{"formula": "monoclinic La₄SbP₂Te", "sg": "P2/m", "case": "keeping the La₄SbP₂Se lattice", "xc": "r²SCAN", "mean nearest-neighbour distance [Å]": 3.045, "average distance from the Te site to its 6 nearest neighbors [Å]": 3.222}